{"formula": "cubic barium titanium oxide", "xc": "PBEsol", "theoretical bandgap energy [eV]": 1.8, "experiment": "band gap = 3.41 eV (thermal gap from high-temperature equilibrium conductivity (above 600 C), conductivity minimum vs PO2)"}